Calculations on WMnO4 [P2/c, #13] with r²SCAN yield a ρ of 7.33 g/cm^3, an energy relative to competing phases of -90 meV per atom and an energy of cohesion of 6.06 eV/atom. In experiments on it, the density is 7.12 g/cm³ (huebnerite, natural mineral).
Calculations on W6Fe7 [R-3m] with GGA-PBE yield a ρ of 14.65 g/cm^3, an energy relative to competing phases of -3 meV per atom, an energy of cohesion of 6.55 eV/atom and a Fermi-level density of states of 0.94 per eV per atom.
With r²SCAN, we obtain for NaMgMn2Se4 [I-4] a ρ of 3.68 g/cm^3, an energy relative to competing phases of 105 meV per atom, an energy of cohesion of 3.43 eV/atom and a Fermi-level density of states of 0.52 per eV per atom.
Calculations on Al2CuMg [Cmcm, #63] with r²SCAN yield a ρ of 3.63 g/cm^3, an energy relative to competing phases of -34 meV per atom, an energy of cohesion of 3.39 eV/atom and a Fermi-level density of states of 0.27 per eV per atom.